First-principles data

Task: estimate the r2SCAN with semicore states result for an O atom (bonded to 3 Ga at 1.88 to 1.97 Å) in amorphous In-Ga oxide (In:Ga = 1:5) (defect-free, quenched sample 4) (remark: such values missed their lab check; a learned potential made the glass).
Answer: C_Q (e²qQ/h) of ¹⁷O 4.90 MHz

Q: What does LAK on r2SCAN geometries give for an O atom (bonded to 3 In and 1 Ga at 1.92 to 2.46 Å) in amorphous In-Ga-O with In:Ga = 2:1 (quenched structure 4, no defects) (remark: such values missed their lab check; a learned potential made the glass)?
A: The C_Q (e²qQ/h) of ¹⁷O is -1.97 MHz.